First-principles data

compound  system  method  Sn-O Wiberg bond order (bond to the leaving group)  intrinsic atomic orbital charge on the central Sn [e]  intrinsic atomic orbital charge on the leaving O [e]
the intermediate in the aqueous cleavage of the Sn-O bond of Sn(OH)3-OSn(OH)3 (a cluster model of SnO2) by H3PO4  4 further explicit waters, etchant at 1 mol/L, a path on which the metal first binds the new group; at this point: with the bond whole and a new group other than water on the metal  ωB97M-V/SMD//B3LYP-D4  0.39  1.96  -0.84